Computed values

crystal; case; theory; axial stress at an applied strain of 0% [GPa]; axial stress at an applied strain of 3% [GPa]; axial stress at an applied strain of 6% [GPa]; axial stress at an applied strain of 9% [GPa]; axial stress at an applied strain of 12% [GPa]; axial stress at an applied strain of 15% [GPa]
a perfect crystal of fcc Cu; pulled normal to (55-1) at 0 K with the lateral lattice held and no shear, in its smallest cell, which allows no slip, tension positive; RPBE; 0.1; 4.8; 8.5; 11.4; 13.5; 14.7